Sn2SSe3 (P2/m) by SevenNet-0+D3(BJ) (machine-learned potential) => formation energy -0.44 eV per atom
YInSc3AlN6 (Cm, monoclinic) by DFT (PBEsol) => formation energy -1.47 eV per atom
HfSiSe (P4/nmm, tetragonal) by DFT (PBEsol) => formation energy -1.09 eV per atom
ordered W0.5Mo0.5Te2 (Pm, monoclinic) by optB88-vdW (remark: doubtful: it includes the strain energy of another functional's geometry) => formation energy -0.06 eV per atom